{"compound": "yttrium", "space_group": "P6_3/mmc, no. 194", "system": "(01-12) cleavage, cleaved between atomic layers spaced 1.42 Å apart", "method": "r²SCAN+rVV10 on r²SCAN geometries", "remark": "not checked against measurements", "relaxed work of separation W_sep in the 1×1 surface cell (both surfaces combined) [J m-2]": 2.39, "rigid W_sep (both faces together, unrelaxed) [J m-2]": 2.51, "maximum traction under rigid separation (estimated at the r2SCAN peak-traction opening) [GPa]": 9.32}
{"compound": "copper", "space_group": "Fm-3m, no. 225", "system": "brittle cleavage along a (100) sheet of Ca solutes occupying Cu lattice sites, Ca coverage 3.92 atoms nm⁻² or 1 per 4 primitive 1×1 cells, no net cell charge, cleavage through a 1.79 Å interlayer gap", "method": "RPBE on rescaled r²SCAN geometries", "remark": "not checked against measurements", "relaxed work of separation W_sep (both surfaces combined) [J m-2]": 1.242}